W(CO)6 adsorbed on a full inhibitor layer of aniline (bound by aniline → C6H6N* + ½ H2; 4.5 per nm²), less one molecule per cell, on pristine TiN(100) (slab cell with a surface area of 1.78 nm²) was studied in optB88-vdW//r²SCAN+rVV10 (remark: not checked against measurements), where its molecular adsorption energy (negative if bound) equals -0.76 eV. Within r²SCAN+rVV10, GaCl3 adsorbed on a full inhibitor layer of (dimethylamino)trimethylsilane (bound by SiMe3(NMe2) + H* → SiC3H9* + C2H7N; 2.8 per nm²) on amorphous SiO₂ surface with an OH density of 4.1 nm⁻² (slab cell with a surface area of 1.45 nm²) (remark: not checked against measurements; one patch of a glass that a learned potential made; the slab has a lower form) is found to have a molecular adsorption energy (negative if bound) of -0.68 eV. Within r²SCAN+rVV10, Mo(CO)6 adsorbed on W(110) with a (2×1) overlayer of 0.5 ML O in threefold hollow sites (slab cell with a surface area of 1.13 nm²) (remark: not checked against measurements; a bond of the adsorbed molecule is much longer than in the gas) is found to have a molecular adsorption energy (negative if bound) of -1.11 eV. Bis(ethylcyclopentadienyl)ruthenium adsorbed on OH/H-terminated Si₀.₅Ge₀.₅(100) (Si-OH and Ge-H on every dimer, alternating from side to side along the row) (slab cell with a surface area of 1.22 nm²) was studied in rev-vdW-DF2//r²SCAN+rVV10 (remark: not checked against measurements; one random arrangement of the alloy), where its molecular adsorption energy (negative if bound) equals -0.90 eV.